crystal; space group; method; result
β-Sb2O3; -; r2SCAN+rVV10 with the gap of HSE06, with independent particles; "film k at 193 nm 1.32; n_film(193 nm) 2.31"
W2Se3S; P3m1; r2SCAN+rVV10; bulk modulus B 55 GPa
Os4Te3Se2S3; R3; r2SCAN+rVV10; calculated energy band gap 0.2 eV
Ca6Sn2NF; Fm-3m; r2SCAN meta-GGA; maximum directional lattice thermal conductivity at 300 K from the Boltzmann transport equation with r2SCAN 3.48 W/(m·K)